DFT results

rev-vdW-DF2 predicts that an ordered monolayer of the carboxylic acid C12H25NO2 (R-COOH → RCOO* + ½ H2, R = 11-aminoundecyl) on bare (111)-oriented gold surface (remark: this kind of calculation missed its lab check; without the herringbone reconstruction) has a surface density that minimises the energy per adsorbed molecule (3.92, 4.58 and 5.49 compared) of 5.49 molecules/nm².